DFT results

Calculations on the Ga-F pair (Ga_Zr–F_i) in monoclinic zirconium(IV) oxide (No. 14) (charge -1, spin 1/2, about C1 symmetry, nucleus: Zr with 7 O at 2.09 to 2.29 Å and 1 F at 2.15 Å, 2.22 Å from the atom with the most spin) with r2SCAN on HSE06 geometries (remark: this charge is never the stable one; the isotropic part lacks core polarization; in a test radical the isotropic part was over 25% off the all-electron value) yield an anisotropic component (A∥ − A_iso)/2 of the ⁹¹Zr hyperfine tensor of 0.72 MHz.
Calculations on W on Hf's site next to a vacancy of O in HfZrO4 (Pc) (polar orthorhombic phase, Hf and Zr in alternate (001) planes, charge -1, spin 1/2, on the O site with 1 Hf and 2 Zr at a mean 2.11 Å, about C1 symmetry, nucleus: Zr with 7 O at 2.03 to 2.32 Å, 3.44 Å from the atom with the most spin) with HSE (remark: hardly checked against measurements for such a metal; this charge is never the stable one; the ground state is unsure; the isotropic part lacks core polarization) yield an anisotropic component (A∥ − A_iso)/2 of the ⁹¹Zr hyperfine tensor of 0.37 MHz.